{"compound": "tetragonal Ti₂O (dititanium monoxide)", "space_group": "P4₂/mnm, No. 136", "system": "cell parameters taken from Zr₂O", "method": "DFT-HSE06", "density of states within about 0.2 eV of the Fermi level [states/eV per atom]": 0.586}
{"compound": "tetragonal Pb₂Fe₂OS₂F₂", "space_group": "I4/mmm, No. 139", "system": "P = 4 GPa", "method": "DFT-r2SCAN", "density of states within about 0.2 eV of the Fermi level [states/eV per atom]": 0.225, "largest spin moment on one atom [μB]": 3.396}
{"compound": "trigonal ZrTiSe₂Te₂", "space_group": "P3m1, No. 156", "method": "rVV10", "density of states within about 0.2 eV of the Fermi level [states/eV per atom]": 0.381, "shear modulus (Hill average) [GPa]": 19.49, "Young's modulus (Hill average) [GPa]": 48.68, "elastic constant C11 [GPa]": 81.59, "elastic constant C12 [GPa]": 20.70, "elastic constant C13 [GPa]": 14.06}
{"compound": "monoclinic TaTi₃CN", "space_group": "Cm, No. 8", "method": "r2SCAN+SOC", "density of states within about 0.2 eV of the Fermi level [states/eV per atom]": 0.707}